Formula & Symmetry & Case & experiment & Theory & Remark & Result \\
\hline
ordered Cd$_{0.5}$Hg$_{0.5}$S(11$\bar{2}$0) slab & No. 160 & 4.1 Å film & - & PET-OMat-S (machine-learned potential) & - & surface energy γ 0.2 J m-2 \\
ordered WSe$_{0.25}$Te$_{1.75}$ & No. 6 & neutral missing Te atom (V$_{Te}$) (site 6 of 7), 24-atom cell, from the pure elements & - & optB88-vdW & doubtful: it includes the strain energy of another functional's geometry & formation enthalpy 2.2 eV \\
beta-LiAl & Fd-3m & - & a = 6.37 Å (δ, cubic), density = 1.725 g/cm³ (δ, cubic) & PBE & - & length of lattice vector a 6.356 Å; density 1.755 g/cm^3; avg. NN distance r$_{NN}$ 2.752 Å; minimum interatomic distance 2.752 Å \\
HfSnO$_4$(100) slab & No. 113 & 9.7 Å film & - & PBE & - & electron affinity (EA) 5.4 eV \\
Na2CdSi & F-43m & (110) surface, 7.4 Å film & - & PBE & - & avg. NN distance r$_{NN}$ 2.926 Å; extent of the slab's atomic coordinates along the surface normal 7.844 Å; minimum interatomic distance 2.823 Å \\
Cs$_2$Pb$_2$Cl$_5$F & No. 38 & - & - & PBEsol+D3(BJ) & - & electron band mass 0.31 m₀ \\
ordered Ta$_{0.5}$Nb$_{0.5}$P(010) slab & No. 8 & 5.0 Å film & - & PBEsol & - & avg. NN distance r$_{NN}$ 2.440 Å; extent of the slab's atomic coordinates along the surface normal 3.373 Å; minimum interatomic distance 2.363 Å \\
ordered Cd$_{0.5}$Zn$_{0.5}$O & No. 156 & - & - & PBE & - & length of lattice vector a 3.445 Å; c 17.09 Å \\
BaSr$_5$GaBiO$_2$ & No. 123 & - & - & r²SCAN+rVV10 & doubtful: the cell and its end members may not have kept one structure & ΔH$_{mix}$ relative to Ba$_6$GaBiO$_2$ (P4/mmm) and Sr$_6$GaBiO$_2$ (P4/mmm) 15.91 meV per atom \\
ordered Hf$_{0.5}$Ti$_{0.5}$N(110) slab & No. 123 & 8.8 Å film & - & PBEsol & - & electron work function 2.4 eV \\
C49 hafnium disilicide(110) slab & - & 10.7 Å film & - & PBE & - & electronic density of states near the Fermi level (within about 0.2 eV) 0.383 states/eV per atom \\
GeS2 & P3221 & (10-11) surface, 8.0 Å film & - & LDA & - & computed E$_g$ (direct) 0.688 eV \\
BiSb3Se2Te4 & Pm & sheet, 2 layers & - & HSE06@PBE & - & electron affinity (EA) 4.2 eV \\
FeCo7 & P4/mmm & Au substituting for Co (site 2 of 4), 14.3% Au & - & PBEsol & - & electronic density of states near the Fermi level (within about 0.4 eV) 1.189 states/eV per atom; spin polarisation near the Fermi level -62.01 %; total spin moment m$_s$ of the cell 12.23 Bohr magnetons; highest spin moment of any atom 2.424 Bohr magnetons \\
KO$_3$Br(11$\bar{2}$0) slab & No. 160 & 11.8 Å film & - & HSEsol & - & computed band gap E$_g$ 5.5 eV \\
ordered Sn$_{0.5}$Ge$_{0.5}$ & No. 194 & - & - & LDA & - & mean atomic volume 23 Å^3/atom \\